compound  space group  experiment  theory  result
vacancy-ordered double perovskite rubidium hexabromostannate(IV)  -  -  r²SCAN+rVV10  E_form -1.40 eV atom⁻¹
hexagonal Ca₂InBi₂  P6₃/mmc  -  r²SCAN+rVV10  E_form -0.69 eV atom⁻¹
monoclinic Y₂CuSn₂  C2/m  -  DFT (r2SCAN)  net magnetic moment μ 0.10 μB per atom
Fe3RhO  Pm-3m  -  r²SCAN + SOC  magnetic polarization J (spin only) 1.92 T
monoclinic Ca₃RhIn₂  C2/c  -  DFT (r2SCAN)  CIE L* 78; a* coordinate in CIELAB color space -2; CIELAB b* 3; CIELAB chroma C* 3
monoclinic C₇H₁₅BrN₂O  P2₁  -  r²SCAN+rVV10  2p orbital population per C atom (occupied states) 2.9; DOS-weighted average of E − E_VBM over occupied C 2p states -5.06 eV; 1s orbital population per H atom (occupied states) 0.6; DOS-weighted average of E − E_VBM over occupied H 1s states -5.20 eV; 2p orbital population per O atom (occupied states) 4.8; DOS-weighted average of E − E_VBM over occupied O 2p states -3.50 eV
γ-FeO(OH)  Cmc21  density 3.961 g/cm³ (lepidocrocite, X-ray)  r²SCAN+U+rVV10  distance to the convex hull 31 meV atom⁻¹; density 4.01 g/cm³
tetragonal Ba₃ZnON₂  P4/mmm  -  DFT (r2SCAN)  B_0 64 GPa
monoclinic Ti₄Co₂In₅  P2/m  -  DFT (r2SCAN)  shear modulus 64.6 GPa; elastic modulus (E) 160 GPa; Poisson ratio (ν) 0.24; density 7.43 g/cm³; hydrostatic bulk modulus 103 GPa; universal anisotropy 0.16
YMg4Pd5  P4/mmm  -  DFT (r2SCAN)  B_0 98 GPa
HgFe2Br8  C2/m  -  r²SCAN+U+rVV10  average on-site plus induced spin moment μ_s per Fe 5 Bohr magnetons
monoclinic Na₃NdTb₂Se₆  C2/m  -  r²SCAN+rVV10  m_e*[100] 0.44 m0; m_e* along b 0.44 m0; electron effective mass perpendicular to the ab plane 0.64 m0
trigonal ScCo₂ZnGe₂  P3̄m1  -  DFT (r2SCAN)  principal EFG component V_zz at the Ge site 1.90 ×10²¹ V/m²; Ge-site field-gradient asymmetry parameter 0.19; Ge NQCC (absolute value) 8.99 MHz; max. NQR freq. (Ge) 1.49 MHz
KTlGeTe2S  C2/m  -  r²SCAN+rVV10  average Bader charge of K 0.82 e; average Bader charge of Tl 0.46 e; average Bader charge of Ge 0.86 e; average Bader charge of Te -0.62 e; average Bader charge of S -0.90 e
BaGa2UBr8  P2/m  -  r²SCAN+U  saturation magnetic polarisation J_s 0.050 T
monoclinic K₂TlGdI₆  C2  -  hybrid DFT (HSE06)  calculated energy band gap 3.93 eV
NbSe2Br2  P-1  -  r²SCAN+rVV10  electron mass 13° off the a-axis 0.60 m0; electron effective mass at 13° from the normal to the ac plane 2.7 m0; m_e* at 13° from the ab-plane normal 5.2 m0
Y2ScPtGa3Ge2  Amm2  -  DFT (r2SCAN)  atomic volume 19.1 A^3/atom
tetragonal Y₃ScPd₁₂  P4/mmm  -  DFT (r2SCAN)  4d-projected local density of states at the Fermi level per eV per yttrium atom 0.35; 3d-projected local density of states at the Fermi level per eV per scandium atom 0.34; 4d-projected local density of states at the Fermi level per eV per palladium atom 0.26
SrScPt2Zn2  P-3m1  -  DFT (r2SCAN)  E_form -0.87 eV atom⁻¹
monoclinic AgMo₃O₆(PO₄)₂  P2₁/m  -  r²SCAN+U  m_e* along b 2.0 m0; electron mass 2° off the a-axis 16 m0
monoclinic C₁₅H₁₂Br₂N₂O₃  Cc  -  r²SCAN+rVV10  2p orbital population per C atom (occupied states) 2.6; DOS-weighted average of E − E_VBM over occupied C 2p states -5.15 eV; 1s orbital population per H atom (occupied states) 0.6; DOS-weighted average of E − E_VBM over occupied H 1s states -6.12 eV; 2p orbital population per O atom (occupied states) 4.5; DOS-weighted average of E − E_VBM over occupied O 2p states -4.32 eV
cubic La₃Ga  Pm3̄m  -  DFT (r2SCAN)  ω_p 4.21 eV; rms band velocity at the Fermi level 3.67 ×10⁵ m/s; bulk resistivity × electron mean free path 11.3 ×10⁻¹⁶ Ω m²
YRu2GeP  I4mm  -  DFT (r2SCAN)  mean interband ε″ (800–2500 nm) 18